First-principles data

With r2SCAN, we obtain for the Hf-Cr-Pd compound Hf2CrPd in Fm-3m, #225 a heat of formation of -0.1 eV/atom.
With r2SCAN, we obtain for the Ti-V-Ir compound Ti2V2Ir in I4/mmm, #139 a heat of formation of -0.5 eV/atom.
With LDA, we obtain for ScSbSe in I4/mmm, #139 (remark: doubtful: it includes the strain energy of another functional's geometry) a heat of formation of -1.1 eV/atom.
Calculations on ordered Sr0.25Ca0.75O in Pm-3m, #221 with r2SCAN yield a heat of formation of -3.1 eV/atom.
Calculations on Lu2Ru3Pt in R-3m with r2SCAN yield a heat of formation of -0.6 eV/atom.
Calculations on the Sr-Mg-Zn-Al compound SrMgZnAl2 in I-4m2, #119 with WC yield a heat of formation of -0.2 eV/atom.
Calculations on the Ti-Ag-In compound TiAg2In in P2/m, #10 with PBEsol yield a heat of formation of 0.0 eV/atom.
With PET-OMat-S (machine-learned potential), we obtain for the V-Os compound VOs in Pm-3m, #221 a heat of formation of -0.2 eV/atom.
With LAK, we obtain for TaWMo2C4 in Pmm2 a heat of formation of -0.2 eV/atom.
Calculations on the Pd-Ni-Sn compound PdNiSn4 in P4/mmm, #123 with MACE-MPA-0 (machine-learned potential) yield a heat of formation of -0.3 eV/atom.
With PET-MAD-S 1.6 (machine-learned potential), we obtain for Ga2C in P-3m1 a heat of formation of 0.6 eV/atom.
With PET-OMAD-S (machine-learned potential), we obtain for MoPt in Pmma a heat of formation of -0.4 eV/atom.
Calculations on Au2CdSiSe3Te in Cm with TPSS (remark: doubtful: it includes the strain energy of another functional's geometry) yield a heat of formation of -0.1 eV/atom.
Calculations on the Ba-Ca-Pd compound BaCaPd in P21/m, #11 with PET-OMat-S (machine-learned potential) yield a heat of formation of -0.5 eV/atom.
With SCAN, we obtain for K2Mg3PbP4 (potassium magnesium lead phosphide) in C222, #21 (remark: doubtful: it includes the strain energy of another functional's geometry) a heat of formation of -0.5 eV/atom.
Calculations on Cd4SnSe2Te3 in R3m with HSE06 yield a heat of formation of -0.4 eV/atom.